First-principles data

LaRu3Si2 (P6/mmm), r2SCAN structure / LAK / ballistic conductance per unit area across the (0001) plane: 0.282 ×10¹⁵ S/m² / ballistic conductance per unit area across the (10-10) plane: 0.138 ×10¹⁵ S/m² / ballistic conductance per unit area across the (11-20) plane: 0.136 ×10¹⁵ S/m² / ballistic conductance per unit area across the (10-11) plane: 0.266 ×10¹⁵ S/m²
lanthanum platinum boride (LaPt2B) (P6222, No. 180), at the r2SCAN equilibrium geometry / HSE / ballistic conductance per unit area across the (0001) plane: 0.259 ×10¹⁵ S/m² / ballistic conductance per unit area across the (10-10) plane: 0.210 ×10¹⁵ S/m² / ballistic conductance per unit area across the (11-20) plane: 0.213 ×10¹⁵ S/m² / ballistic conductance per unit area across the (10-11) plane: 0.233 ×10¹⁵ S/m²